| compound | space group | case | method | remark | result |
|---|---|---|---|---|---|
| hexagonal La2O3 | P-3m1 | La vacancy | r²SCAN | - | metastable (2-/3-) defect level above the top of the valence band 0.39 eV |
| monoclinic ZrO2 | - | Y(Zr)-H(i) complex | HSE | - | metastable (0/-) defect level above the top of the valence band 5.11 eV; metastable (0/-) defect level below the bottom of the conduction band 0.10 eV; metastable (-/2-) defect level above the top of the valence band 3.33 eV; metastable (-/2-) defect level below the bottom of the conduction band 1.88 eV |
| monoclinic HfO2 | P21/c | W on Hf's site | HSE | some electrons of W_Hf(-3) may be the host's own | metastable (2-/3-) defect level above the top of the valence band 5.29 eV; metastable (2-/3-) defect level below the bottom of the conduction band 0.40 eV |
| ordered Hf0.5Zr0.5O2 | Pc | Mg(Hf)-Sc(Hf) complex, an ordered alloy | HSE | - | metastable (-/2-) defect level above the top of the valence band 1.95 eV; metastable (-/2-) defect level below the bottom of the conduction band 3.63 eV; metastable (2-/3-) defect level above the top of the valence band 1.38 eV; metastable (2-/3-) defect level below the bottom of the conduction band 4.21 eV |
| alpha-Al2O3 | - | F(O)-Ge(Al) complex | HSE | - | metastable (-/2-) defect level above the top of the valence band 7.20 eV; metastable (-/2-) defect level below the bottom of the conduction band 0.91 eV |
| alpha-quartz GeO2 | P3_121 | F(O)-Si(Ge) complex | r²SCAN | F_O–Si_Ge(-1) has rearranged away from the named sites | metastable (0/-) defect level above the top of the valence band 3.42 eV |
| ZnO | - | N(O)-V(Zn) complex | HSE | N_O–v_Zn can rearrange into a lower defect | metastable (2+/+) defect level above the top of the valence band 1.07 eV; metastable (2+/+) defect level below the bottom of the conduction band 1.46 eV; metastable (+/0) defect level above the top of the valence band 1.95 eV; metastable (+/0) defect level below the bottom of the conduction band 0.58 eV; metastable (0/-) defect level above the top of the valence band 2.10 eV; metastable (0/-) defect level below the bottom of the conduction band 0.43 eV |
| CuAu-type In0.5Ga0.5As | - | Be(Ga)-V(As) complex, an ordered alloy | HSE | - | metastable (2+/+) defect level above the top of the valence band 0.35 eV; metastable (2+/+) defect level below the bottom of the conduction band 0.28 eV |
| GaN | - | Be(Ga)-Zn(Ga) complex | HSE | - | metastable (0/-) defect level above the top of the valence band 0.40 eV; metastable (0/-) defect level below the bottom of the conduction band 2.79 eV |
| wurtzite AlN | P63mc | C on N's site next to Ga on Al's site | r²SCAN | C_N–Ga_Al(+5) may not be converged | metastable (5+/4+) defect level above the top of the valence band -0.40 eV |
| α-quartz SiO2 | P3221 | F on O's site next to Hf on Si's site | r²SCAN | - | metastable (+/0) defect level above the top of the valence band 4.88 eV; metastable (0/-) defect level above the top of the valence band 3.72 eV |
| beta-Si3N4 | P63/m | C on Si's site next to a vacancy of Si | HSE | C_Si–v_Si(-4) may not be converged; C_Si–v_Si can rearrange into a lower defect | metastable (3-/4-) defect level above the top of the valence band 3.26 eV; metastable (3-/4-) defect level below the bottom of the conduction band 2.51 eV |